Calculated properties

ZnMg2O3 (P-3m1), uniaxially strained by -1% along [0001] by HSE06@PBE → calculated lowest direct band-gap energy E_dir 4.886 eV
Al2GaYN4 (P-42m), uniaxially strained by +1% along [001], zero transverse strain by LDA → calculated lowest direct band-gap energy E_dir 2.526 eV